amorphous Ni50Ta50 with one Ni atom replaced by Rh, site-averaged by RPBE on r2SCAN geometries (remark: the same calculation in r2SCAN missed its lab check; a learned potential made the glass; only 2 sites gave a value; sites were chosen for an easy hop of the host's atom) => activation energy of the vacancy hop relative to that of Ni itself (difference in barriers minus vacancy binding) -0.20 eV
Ir on Ni's site in amorphous Ni50Zr50, mean over sites by RPBE on r2SCAN geometries (remark: the same calculation in r2SCAN missed its lab check; a learned potential made the glass; only 2 sites gave a value; sites were chosen for an easy hop of the host's atom) => activation energy of the vacancy hop relative to that of Ni itself (difference in barriers minus vacancy binding) -0.07 eV